First-principles data

1. InBP2 (R3m), Ge substituting for In (site 2 of 2), 1 in 8: OFR2 density of states within about 0.4 eV of the Fermi level 0.153 states/eV per atom
2. rhombohedral TiTaC2 (R-3m, #166), Mn atom occupying a Ta lattice site (Mn_Ta) (site 1 of 2), 25% Mn doping: SCAN+rVV10 density of states within about 0.4 eV of the Fermi level 0.243 states/eV per atom, spin polarisation near the Fermi level -10.12 %, net spin moment of the cell 2.42 μB, largest spin moment on one atom 2.537 μB
3. hexagonal Mn4AuSiC2 (P-6m2, #187), neutral Si on the Mn site (Si_Mn) (site 1 of 2), calculated in a cell of 32 atoms: hybrid DFT (HSE06) density of states within about 0.4 eV of the Fermi level 0.272 states/eV per atom, spin polarisation near the Fermi level -2.66 %, net spin moment of the cell 44.58 μB, largest spin moment on one atom 3.393 μB
4. Hf4S4SeTe3 (P3m1), O substituting for S (site 2 of 4), 1 in 12: mBEEF density of states within about 0.4 eV of the Fermi level 0.225 states/eV per atom
5. MoAl (Fd-3m), Zn substituting for Al, 1 in 16: HSEsol density of states within about 0.4 eV of the Fermi level 0.301 states/eV per atom
6. NiCo2Se4 (I41/amd), S substituting for Se, 1 in 16: DFT (PBEsol) density of states within about 0.4 eV of the Fermi level 0.502 states/eV per atom
7. Mg3Pt12Ge (P4/mmm), neutral Mg-on-Pt antisite (site 3 of 5), 32-atom cell: HISS density of states within about 0.4 eV of the Fermi level 0.474 states/eV per atom
8. tetragonal Y2Au3AgGa4 (P-4m2, #115), neutral vacancy on the Au sublattice (V_Au) (5-fold site), calculated in a cell of 30 atoms: rMS-RPBEl density of states within about 0.4 eV of the Fermi level 0.471 states/eV per atom
9. hexagonal BaAu3Ga2 (P6/mmm, #191): DFT (PBEsol) density of states within about 0.4 eV of the Fermi level 0.432 states/eV per atom
10. triclinic InSnSe3 (P-1, #2): hybrid DFT (HSE06) (remark: doubtful: the average over energy may be far from the value at the Fermi level itself, and can even change the other way) density of states within about 0.4 eV of the Fermi level 0.169 states/eV per atom
11. hexagonal Ti5In3 (P63/mcm, #193), neutral vacancy on the Ti sublattice (V_Ti) (8-fold site), calculated in a cell of 32 atoms: r2SCAN+SOC density of states within about 0.4 eV of the Fermi level 1.172 states/eV per atom
12. MoNi14Ga (P4/mmm), Cu substituting for Ni (site 1 of 5), 1 in 28: DFT (r2SCAN) density of states within about 0.4 eV of the Fermi level 0.958 states/eV per atom, spin polarisation near the Fermi level -53.48 %, net spin moment of the cell 11.06 μB, largest spin moment on one atom 0.965 μB
13. tetragonal La4SnSb2 (I-42d, #122), neutral vacancy on the Sb sublattice (V_Sb), calculated in a cell of 28 atoms: DFT (r2SCAN) density of states within about 0.4 eV of the Fermi level 0.969 states/eV per atom
14. Ti2Pd3 (C2/m), Ag substituting for Ti, 1 in 12: DFT (PBEsol) density of states within about 0.4 eV of the Fermi level 0.816 states/eV per atom
15. trigonal TiMo2RuN4 (P-3m1, #164), C atom occupying a N lattice site (C_N) (next to 3 Mo and 3 Ti), sublattice concentration 1/16: r2SCAN+SOC (remark: doubtful: the cells may differ in a second way, such as a distortion that only some of them made, so their differences needn't come from the stated change) density of states within about 0.4 eV of the Fermi level 0.584 states/eV per atom
16. monoclinic TiSnS2Se2 (Cm, #8), neutral vacancy on the Sn sublattice (V_Sn) (next to 4 S and 2 Se), calculated in a cell of 36 atoms: r2SCAN+SOC density of states within about 0.4 eV of the Fermi level 0.171 states/eV per atom